crystal, space group, system, functional, remark, result
MgZn₂O₃, #36, -, DFT-r2SCAN, -, volume 11.8 Å³/atom
Cd3Al2Ge3O12, Ia-3d, -, DFT-r2SCAN, -, energy of formation -2.10 eV/atom
Mg₃HgO₄, #31, -, DFT-HSE06, -, calculated least direct gap 2.66 eV
ZnInAsSe, #160, -, DFT-r2SCAN, -, lattice thermal conductivity along a at 300 K by the Boltzmann equation in r2SCAN 8.98 W/(m K); lattice thermal conductivity along b at 300 K by the Boltzmann equation in r2SCAN 8.98 W/(m K); lattice thermal conductivity along c at 300 K by the Boltzmann equation in r2SCAN 9.24 W/(m K); free path beyond which half of the heat is carried at 300 K by the Boltzmann equation in r2SCAN 101.2 nm; mean lattice thermal conductivity with one isotope of each element at 300 K by the Boltzmann equation in r2SCAN 9.17 W/(m K); share of the heat-carrying phonons' scattering that is by four-phonon collisions at 300 K by the Boltzmann equation in r2SCAN 14.1 %
PbGe₃Te₄, #160, -, r2SCAN+rVV10, -, volume 30.1 Å³/atom
ErCu₄Ge₂, #136, -, DFT-r2SCAN, 4f moments left out, net moment 0.00 μB/atom
Sc4Ir7Ge6, Im-3m, -, "phonons alone in r2SCAN, at 300 K", -, mean free path of electrons at 300 K in r2SCAN 4.9 nm
In₂(CN₂)₃, #167, -, DFT-HSE06, -, calculated least direct gap 3.39 eV
HfTi₂N₂, #166, -, DFT-r2SCAN, -, density 8.26 g/cm³; energy above competing phases 53 meV/atom; states at Fermi level 0.31 per eV per atom
(112) CuAu-ordered Ga₂SbAs surface, -, -, r2SCAN+rVV10, -, surface energy 0.71 J/m2
YInSe₂, #166, -, G0W0 with spin-orbit coupling, -, calculated band gap 1.62 eV
SrAu4Zn6, P-6m2, (10-11) surface, DFT-r2SCAN, -, surface energy 0.93 J/m2